Simulation summary

When Cs4NaGaO4 (No. 23) is calculated with r2SCAN, the formation energy is -1.56 eV/atom.
When Fr4CdP2 (No. 58) is calculated with HSE06, the computed band gap is 0.86 eV.
When orthorhombic CaGe2O5 is calculated with r2SCAN, the density-of-states mass of the electrons is 0.33 mₑ, the electron mass in the lightest direction is 0.32 mₑ, the electron mass in the heaviest direction is 0.37 mₑ, the electrons' distance to the next band at their edge is 2.18 eV, the density-of-states mass of the holes is 13.25 mₑ and the hole mass in the lightest direction is 4.32 mₑ.
When Cs2LiAlCl6 (No. 225) is calculated with r2SCAN+rVV10 (remark: without LO-TO splitting), the highest zone-center phonon frequency is 335 cm-1.